DFT results

r2SCAN+rVV10 gives layered hexagonal (held flat) ZnO with Mg on 50% of the cation sites, with the dopants filling adjacent basal planes in turn (stress-free, Zn24Mg24O48 cell) an average Bader charge of Mg of 1.74 e, an average Bader charge of Zn of 1.30 e and an average Bader charge of O of -1.52 e.
r2SCAN+rVV10 gives the polar Pca2₁ phase of HfO$_{2}$ with 3.12 cat.% Mg and compensating vacancies on 1.56% of O sites ((111) film at -1% biaxial strain, one quasi-random Hf31MgO63 cell) an average Bader charge of Mg of 1.77 e, an average Bader charge of Hf of 2.73 e and an average Bader charge of O of -1.37 e.
r2SCAN+rVV10 gives monoclinic ZrO$_{2}$, space group P21/c, doped with magnesium (6.25% of cation sites) and containing 3.12% compensating oxygen vacancies (clamped to the polar phase's (111) plane at +2% biaxial strain, in its own lowest orientation, one quasi-random Zr30Mg2O62 cell) an average Bader charge of Mg of 1.77 e, an average Bader charge of Zr of 2.67 e and an average Bader charge of O of -1.35 e.
r2SCAN+rVV10 predicts that polar orthorhombic (Pca21) Hf0.5Zr0.5O2 with Mg on 3.12% of the cation sites and compensating vacancies on 1.56% of the O sites (clamped to the polar phase's (111) plane at +2% biaxial strain, in its own lowest orientation, one quasi-random Zr16Hf15MgO63 cell) has an average Bader charge of Mg of 1.77 e, an average Bader charge of Hf of 2.73 e, an average Bader charge of Zr of 2.69 e and an average Bader charge of O of -1.36 e.
r2SCAN+rVV10 predicts that antipolar orthorhombic (Pbca) ZrO2 with Mg on 3.12% of the cation sites and compensating vacancies on 1.56% of the O sites (clamped to the polar phase's (001) plane at +1% biaxial strain, in its own lowest orientation, one quasi-random Zr31MgO63 cell) has an average Bader charge of Mg of 1.77 e, an average Bader charge of Zr of 2.69 e and an average Bader charge of O of -1.35 e.
r2SCAN gives a random zinc-blende Cd0.5Mg0.5Te alloy an average Bader charge of Mg of 1.60 e, an average Bader charge of Cd of 0.63 e and an average Bader charge of Te of -1.12 e.
r2SCAN+rVV10 predicts that polar orthorhombic (Pca21) Hf0.5Zr0.5O2 with Mg on 6.25% of the cation sites and compensating vacancies on 3.12% of the O sites ((111) film at +2% biaxial strain, one quasi-random Hf15Zr15Mg2O62 cell) has an average Bader charge of Mg of 1.77 e, an average Bader charge of Hf of 2.73 e, an average Bader charge of Zr of 2.69 e and an average Bader charge of O of -1.37 e.